DFT results

r2SCAN+rVV10 gives the ligand transfer F* + SiBr4 → Br* + SiFBr3, which hands Br to a top Sc atom (originally bonded to 5 F) on fivefold site on the (100) surface of ScF3 (1.62 nm² supercell) a length of the new Br-Sc bond in the product of 2.81 Å.